Computed values

According to SevenNet-0 (machine-learned potential), InAu₃Zr₄ (P4/mmm, no. 123) has a ΔHf of -0.44 eV atom⁻¹. At the r²SCAN level, Zn₂Cu₆N (Fm3̄m, no. 225) shows a total EPC strength λ of 0.780 and an electron mean free path at 300 K of 2.913 nm. At the TPSS level, HfAu₂Rb₂S₄ (C222, no. 21) (on the lattice of Rb2Ag2HfS4) shows a calculated band gap Eg of 1.05 eV. At the GGA-PBEsol level, PtRh (P4/mmm, no. 123) shows an e-ph resistivity at 300 K (I ∥ ab) of 6.325 μΩ·cm, a c-axis resistivity due to electron-phonon scattering at 300 K of 5.792 μΩ·cm, a total EPC strength λ of 0.442 and an electron mean free path at 300 K of 6.086 nm. At the Stillinger-Weber (force field) level, HgZnCd₄Se₆ (Cm, no. 8) shows a volume of 26.9 Å^3/atom. At the HSE level, TlAgNa₂Br₆ (R3, no. 146) shows a ΔHf of -1.04 eV atom⁻¹. According to PET-OMat-S (machine-learned potential), MgZn3O4 (P-4m2) (+1% biaxial strain in the (001) plane) has a mean κ_lat (T = 300 K) of 28.75 W/mK, a lattice thermal conductivity perpendicular to the c axis at 300 K of 29.95 W/mK, a c-axis phonon thermal conductivity κph at T = 300 K of 26.36 W/mK and a lattice thermal conductivity (κxx + κyy + κzz)/3 at 300 K with one isotope per element of 30.66 W/mK. According to GGA-PBEsol, SnFe3Ge2 (P6/mmm) (-0.5% uniaxial strain along [11-20]) has an average DOS within approximately ±0.2 eV of the Fermi level of 1.058 states/eV per atom, a spin polarization ratio near the Fermi energy of -65.37 %, a largest atomic spin magnetic moment of 1.236 Bohr magnetons, an E_strained − E_unstrained of 0.190 meV atom⁻¹ and a uniaxial stress (tension positive) of -0.865 GPa. According to PBEsol+DMFT, RhLaAs (I4₁md, no. 109) has a largest lasting magnetic moment of any d shell in the paramagnetic regime of 0.073 Bohr magnetons, a largest instantaneous d-shell moment m_inst of 1.175 Bohr magnetons and a m*/m_band of 1.070. At the SOGGA11 level, WSe₃ (Pm3̄m, no. 221) (+2.4% biaxial strain in the (001) plane) (remark: doubtful: the k-mesh, or the interpolation on it, may be too coarse; without LO-TO splitting) shows an ω_max(Γ) of 227 cm⁻¹. At the PBEsol+D3(BJ) level, AgCN (P6mm, no. 183) shows a volume of 15.4 Å^3/atom. At the HISS level, AlNi₂Si₂ (P3̄m1, no. 164) shows an average DOS within approximately ±0.2 eV of the Fermi level of 0.185 states/eV per atom. According to HSE, Ta6C5 (C2/m) (remark: without LO-TO splitting) has an ω_max(Γ) of 744 cm⁻¹. At the HSE level, BaAg2Ge3 (P6/mmm) (remark: doubtful) shows an average DOS within approximately ±0.2 eV of the Fermi level of 0.276 states/eV per atom. At the HSEsol level, GaCuSrBa (R3m, no. 160) shows a calculated band gap Eg of 0.00 eV. According to GGA-PBEsol, Ba4HfGe3O12 (P4/mmm) has a volume of 12.5 Å^3/atom.